* Ca3GeN (Pm-3m): r2SCAN meta-GGA bulk modulus K 60 GPa
* As2 La3 Pt4 (C2/m): r2SCAN meta-GGA unscreened Drude plasma frequency ħω_p 3.11 eV, unscreened plasma energy (minimum over polarisation directions) 1.16 eV, lowest plasmon frequency 13.46 eV, solar-weighted absorptance of an optically thick sample 50 %, T_vis of a 10 nm film 31 %, hyperbolic bandwidth 0.17 eV
* Ag2 Cl6 Mg1 (P21/c): r2SCAN+rVV10 average Bader charge of Ag 0.85 e, average Bader charge of Mg 1.74 e, average Bader charge of Cl -0.57 e
* C8H4Cu3N7 (C2/c): HSE06 hybrid DFT theoretical VBM–CBM gap 3.1 eV
* Sc1 Sn1 (I41/amd): r2SCAN meta-GGA reflectance at 450 nm 55 %, reflectance at 550 nm 52 %, reflectance at 633 nm 53 %, reflectance at 650 nm 53 %
* Ca2AgZn (Amm2): r2SCAN meta-GGA mean Ca Bader volume 16.7 Å3, mean Ag Bader volume 38.2 Å3, mean Zn Bader volume 34.6 Å3
* Al2 Fe2 Hf1 Rh2 Ti1 (P-4m2): r2SCAN meta-GGA rate of change of the band gap with pressure 3.7 meV/GPa, theoretical dE_g/d ln V -0.75 eV, theoretical aV (lowest direct gap) -0.84 eV, K 205 GPa
* Li1 O8 Tb1 W2 (P2/c): r2SCAN meta-GGA effective hole mass parallel to b 2.6 m_0, hole mass along an axis tilted 12° from [10−1] 3.0 m_0, hole mass along an axis tilted 31° from [101] 9.5 m_0